PBE+D3(BJ) gives a sheet of Bi2Te3 (R-3m) (3 layers) a cleavage energy of 0.46 J/m2. PBE gives the (111) surface of Rh (Fm-3m) (10.9 Å film) a surface energy of 2.00 J/m2. PBE predicts that a free-standing 2D crystal of SnSeO4 has a computed band gap of 3.47 eV. PBEsol gives a sheet of Hf4SeS3Te4 a lattice constant a of 7.496 Å and a height between the outermost atoms of 3.397 Å. r2SCAN gives Cd-site Ag (site 3 of 5) in Cd5Se2Te3 (Cm) (1 in 15) a lattice constant a of 7.782 Å, a lattice constant b of 4.496 Å, a lattice constant c of 18.68 Å, a mean distance from the doped site to its 4 nearest neighbours of 2.744 Å and a change in volume per atom of -0.873 %. PBEsol gives a neutral Sn vacancy defect (next to 3 Si and 1 Sn) in Sn3Si5 (Amm2) (32-atom cell) a mean outward shift of the defect site's first shell of neighbours of -0.611 Å and a largest shift of a host atom of 2.035 Å. PBE gives Sc2AlGaN4 (Cm) a mean electron effective mass of 0.41 m_e. PBE predicts that a neutral Sb-on-Ga antisite (7-fold site) in AuGa8Sb (C2) (30-atom cell, from the pure elements) has a formation energy of 0.26 eV.